Calculated properties

With rev-vdW-DF2, we obtain for the band of the Mo-N stretch of N bonded to two C and Mo (3 modes per cell) at the reacting site after the step O-H* + Mo(NMe2)4 → O-Mo(NMe2)3* + HNMe2 on alpha-cristobalite SiO₂ (101) surface carrying 4.9 × 10¹⁴ single silanols/cm² (1.6 nm² supercell) (remark: such values missed their lab check in r2SCAN+rVV10; the product may have lower forms; less sure, as it couples to atoms that were held) an intensity-weighted band center in the harmonic approximation of 532 cm⁻¹.